r²SCAN+D3(BJ) gives C26H10F4S4 (P21/c) (at 1 GPa) a lowest optical phonon at the zone centre (negative if imaginary) of 23.56 cm⁻¹. DFT-r2SCAN predicts that strontium hafnate (Cmcm, #63) (ε_[100] = +1%, uniaxial) has an electron effective mass of 0.55 m_e. rVV10 gives C17H22B10 (P-1, #2) (at p = 2 GPa) (remark: doubtful: the cell isn't fully relaxed) an electron effective mass of 3.45 m_e. DFT-HSE06 gives CoPt7 (Fm-3m, #225) ((001) in-plane biaxial strain of -2%) a computed band gap of 0.00 eV.